Crystal, Space group, Functional, Calculated band gap [eV]
La2Y2Ge2O, I4/mmm, HISS, 0.00